Simulation summary

r2SCAN meta-GGA gives ScCuSi2As4 (space group I-4) a volume of 22.3 Å³ per atom. HSE06 hybrid DFT gives orthorhombic F3 Mg2 Nb1 O2 (space group Imm2) a calculated least direct gap of 2.26 eV.